According to BEEF-vdW, Zr3Ta3AlIr (#155) (2 + 2 superlattice) has a density of states within about 0.4 eV of the Fermi level of 0.850 states/eV per atom. According to r²SCAN+SOC, Pd6SeS (C2/m) (2 + 2 superlattice) has a density of states within about 0.4 eV of the Fermi level of 0.512 states/eV per atom. At the RPA@r²SCAN level, Sc2GeS (#166) (remark: doubtful: it includes the strain energy of another functional's geometry) shows an energy of formation of -1.5 eV per atom. At the LDA level, Ta5VAu2 (P-4m2) shows a net moment of 0.1 μB per atom. According to GGA-PBEsol, CdZn2BiSb (P3m1) (3 + 3 superlattice) has a density of states within about 0.4 eV of the Fermi level of 0.299 states/eV per atom. Experiment gives ZnTe0.5Se0.5 (alloy, F-43m) a band gap of 2.3 eV. According to HSE06, ordered ZnTe0.5Se0.5 (#122) has a calculated band gap of 2.1 eV. At the B3LYP level, In2NbVO8 (#12) (2 + 2 superlattice) shows a calculated band gap of 4.9 eV. According to MGGAC, a nanosheet of SnAt2 (two layers, turned 180°, At over Sn) has an electron affinity of 3.6 eV. According to HSE06, CsKNbVN4 (#216) (1 + 1 superlattice) (remark: doubtful) has a hole mass (harmonic mean over directions) of 0.391 m_e. According to GGA-PBEsol, NbVMo2B4 (#38) has a calculated band gap of 0.0 eV. According to WC, FePtAuCu (#119) has a density of states within about 0.4 eV of the Fermi level of 0.789 states/eV per atom, a spin polarisation near the Fermi level of -69.49 % and a largest spin moment on one atom of 3.170 μB. At the EAM (force field) level, Co2Ni (#62) shows an elastic Debye temperature of 420.1 K. At the r²SCAN level, CuAuSn (#139) shows a volume of 18 Å³ per atom. According to GGA-PBEsol, Fe4Ni2AlGa (#115) (1 + 1 superlattice) has a density of 8.004 g/cm³, a mean distance to the nearest neighbour of 2.451 Å, a lattice constant a of 4.005 Å, a lattice constant c of 5.658 Å, a mean distance from Ga to its 8 nearest neighbours of 2.453 Å and a mean distance from Al to its 8 nearest neighbours of 2.451 Å. According to HSE06, Ba2LiCuAs2 (C2/m) (1 + 1 superlattice) has a calculated band gap of 0.9 eV. According to r²SCAN, Zr3Ru2Ir (#123) has a density of states within about 0.4 eV of the Fermi level of 0.586 states/eV per atom. At the GGA-PBEsol level, CsKRuI6 (#166) (2 + 2 superlattice) shows an energy of formation of -0.9 eV per atom. According to PET-OMAD-S (machine-learned potential), Nb3Te (Pm-3n) has a volume of 18 Å³ per atom. According to GGA-PBEsol, YGaSiGe (#123) (2 + 2 superlattice) has a volume of 18 Å³ per atom. At the GGA-PBEsol level, Rb2AlGaS4 (#5) (1 + 1 superlattice) shows a volume of 31 Å³ per atom. According to MACE-MPA-0 (machine-learned potential), B2AsP (#115) (1 + 1 superlattice) has a volume of 13 Å³ per atom. At the r²SCAN level, Ba2SrMgSe2S2 (Pm) (1 + 1 superlattice) shows a mean electron mass of 0.45 electron masses. As measured, MoGe2 (I4/mmm) has a density of 8.91 g/cm³ (β, MoSi2 type, calculated from X-ray cell) and a = 3.313, c = 8.195 Å (β, X-ray diffraction). At the r²SCAN level, β-MoGe2 (I4/mmm) shows a density of 8.872 g/cm³, a mean distance to the nearest neighbour of 2.665 Å, a lattice constant a of 3.320 Å, a lattice constant c of 8.192 Å and a mean distance from Mo to its 10 nearest neighbours of 2.711 Å. According to HSE12, a sheet of PbAt2 has an ionization potential of 6.5 eV. According to GGA-PBEsol, FePtCo2Pd8 (#6) (remark: doubtful) has a density of states within about 0.4 eV of the Fermi level of 1.116 states/eV per atom and a largest spin moment on one atom of 3.206 μB. At the r²SCAN+rVV10 level, MnOF2 (#123) shows a net moment of 0.8 μB per atom. According to SCAN, a sheet of InGaSe2 (two layers, parallel, Se over Se) (remark: doubtful) has an electron affinity of 4.1 eV. According to GGA-PBEsol, HfTiFe3As2 (#160) (2 + 2 superlattice) has a volume of 13 Å³ per atom. According to PET-OMat-S+D3(BJ) (machine-learned potential), CaMg2S3 (#164) has an energy of formation of -1.8 eV per atom. According to GGA-PBEsol, ordered Zr0.5Ti0.5Te (#187) (1 + 1 superlattice) has a reflectance at 589 nm of 46.77 %, a refractive index at 589 nm of 3.521, an extinction coefficient at 589 nm of 2.453, a refractive index at 193 nm of 1.754 and an extinction coefficient at 193 nm of 2.423. At the r²SCAN level, ordered Mg0.75Zn0.25Se (#215) shows an energy of formation of -1.3 eV per atom. According to GGA-PBEsol, Cs2MoBr6 (#164) has a net moment of 0.2 μB per atom.